Simulation summary

- gaseous Hf(MeCp)(NMe2)⁻, doublet, anion of: (dimethylamido)(methylcyclopentadienyl)hafnium: ωB97X-D3(BJ) shortest Hf-C distance (center to ligand) 2.474 Å, longest Hf-C distance (center to ligand) 2.625 Å, Hf-N distance 2.093 Å, MeCp-Hf-N angle 174 degrees
- gaseous HfCpH⁻, doublet, anion of: (cyclopentadienyl)hydridohafnium: ωB97X-D3(BJ) shortest Hf-C distance (center to ligand) 2.472 Å, longest Hf-C distance (center to ligand) 2.603 Å, Hf-H distance (center to ligand) 1.926 Å, Cp-Hf-H angle 175 degrees
- gaseous HfCpF2⁻, singlet, anion of: (cyclopentadienyl)difluorohafnium: ωB97X-D3(BJ) shortest Hf-C distance (center to ligand) 2.463 Å, longest Hf-C distance (center to ligand) 2.603 Å, Hf-F distance (center to ligand) 1.957 Å, smallest Cp-Hf-F angle 118 degrees, largest Cp-Hf-F angle 127 degrees, F-Hf-F angle 115 degrees
- gaseous HfCp2(NEt2)2: PBE0-D3(BJ) shortest Hf-C distance (centre to ligand) 2.526 Å, longest Hf-C distance (centre to ligand) 2.580 Å, Hf-N distance (centre to ligand) 2.085 Å, intrinsic atomic orbital charge on the central Hf 1.30 e, Bader charge on the central Hf 2.31 e
- gaseous HfCp2(NMe2)2: PBE0-D3(BJ) shortest Hf-C distance (centre to ligand) 2.521 Å, longest Hf-C distance (centre to ligand) 2.575 Å, Hf-N distance (centre to ligand) 2.074 Å, intrinsic atomic orbital charge on the central Hf 1.30 e, Bader charge on the central Hf 2.31 e
- gaseous HfCpBr, name: bromo(cyclopentadienyl)hafnium: ωB97X-D3(BJ) (remark: a ground state's spin is unsure) shortest Hf-C distance (center to ligand) 2.479 Å, longest Hf-C distance (center to ligand) 2.513 Å, Hf-Br distance 2.487 Å, Br-Hf-Cp angle 179 degrees
- gaseous HfCp2H2⁺, doublet, rearranged, cation of: bis(cyclopentadienyl)dihydridohafnium: ωB97X-D3(BJ) shortest Hf-C distance 2.413 Å, shortest Hf-H distance 2.058 Å
- gaseous Hf(MeCp)(NMe2)3: PBE0-D3(BJ) shortest Hf-C distance (centre to ligand) 2.527 Å, longest Hf-C distance (centre to ligand) 2.549 Å, Hf-N distance (centre to ligand) 2.050 Å, intrinsic atomic orbital charge on the central Hf 1.34 e, Bader charge on the central Hf 2.38 e
- gaseous HfCpH2⁺, singlet, cation of: (cyclopentadienyl)dihydridohafnium: ωB97X-D3(BJ) shortest Hf-C distance (center to ligand) 2.410 Å, longest Hf-C distance (center to ligand) 2.430 Å, Hf-H distance (center to ligand) 1.816 Å, Cp-Hf-H angle 105 degrees, H-Hf-H angle 110 degrees
- gaseous HfCp(NH2)3: PBE0-D3(BJ) shortest Hf-C distance (centre to ligand) 2.480 Å, longest Hf-C distance (centre to ligand) 2.562 Å, Hf-N distance (centre to ligand) 2.038 Å, intrinsic atomic orbital charge on the central Hf 1.40 e, Bader charge on the central Hf 2.44 e
- gaseous Hf(MeCp)2Me(OMe)⁻, doublet, anion of: methoxo(methyl)bis(methylcyclopentadienyl)hafnium: ωB97X-D3(BJ) (remark: more diffuse functions might bind the anion more; the ion is at best metastable) shortest Hf-C distance (center to ligand) 2.347 Å, longest Hf-C distance (center to ligand) 2.593 Å, Hf-O distance 2.089 Å, smallest C-Hf-MeCp angle 104 degrees, largest C-Hf-MeCp angle 107 degrees, C-Hf-O angle 87 degrees
- gaseous Hf(MeCp)(NH2)3: PBE0-D3(BJ) shortest Hf-C distance (centre to ligand) 2.470 Å, longest Hf-C distance (centre to ligand) 2.581 Å, Hf-N distance (centre to ligand) 2.038 Å, intrinsic atomic orbital charge on the central Hf 1.40 e, Bader charge on the central Hf 2.44 e
- gaseous Hf(MeCp)Br3: PBE0-D3(BJ) shortest Hf-C distance (centre to ligand) 2.458 Å, longest Hf-C distance (centre to ligand) 2.480 Å, Hf-Br distance (centre to ligand) 2.493 Å, intrinsic atomic orbital charge on the central Hf 1.10 e, Bader charge on the central Hf 2.24 e
- gaseous HfCp2(OMe)⁺, singlet, cation of: bis(cyclopentadienyl)(methoxo)hafnium: ωB97X-D3(BJ) shortest Hf-C distance (center to ligand) 2.463 Å, longest Hf-C distance (center to ligand) 2.506 Å, Hf-O distance 1.898 Å, Cp-Hf-Cp angle 133 degrees, smallest Cp-Hf-O angle 113 degrees, largest Cp-Hf-O angle 114 degrees
- gaseous [HfEt4]2: PBE0-D3(BJ) shortest Hf-C distance (centre to ligand) 2.219 Å, longest Hf-C distance (centre to ligand) 2.431 Å, intrinsic atomic orbital charge on the central Hf 1.33 e, Bader charge on the central Hf 2.25 e, distance between the two central atoms 3.114 Å
- gaseous HfCpBr3⁻, doublet, anion of: tribromo(cyclopentadienyl)hafnium: ωB97X-D3(BJ) shortest Hf-C distance (center to ligand) 2.339 Å, longest Hf-C distance (center to ligand) 2.521 Å, shortest Hf-Br distance (center to ligand) 2.576 Å, longest Hf-Br distance (center to ligand) 2.612 Å, smallest Br-Hf-Br angle 95 degrees, largest Br-Hf-Br angle 104 degrees